First-principles data

* α-cristobalite SiO2(101) with 4.9 single silanols per nm², band of the skeletal bend at CH bonded to two C and Hf (mixed with the bend of CH bonded to two C and Hf; skeletal bend at Hf bonded to six C and two O; the highest in wavenumber of 3 such; one mode per cell) at the reacting site after the step O-H* + Hf(MeCp)2Me(OMe) → O-Hf(MeCp)Me(OMe)* + MeCpH, 1.6 nm² cell: rev-vdW-DF2 (remark: such values missed their lab check in r2SCAN+rVV10; the product may have lower forms) ν̃_harm 844 cm-1